Simulation summary

Formula  Symmetry  Method  Result
Ta₃Fe₈In  P3m1, No. 156  r²SCAN  magnetization M 1.35 Bohr magnetons per atom
TiFe6Ge6  P6/mmm  r²SCAN  E_form -0.15 eV atom⁻¹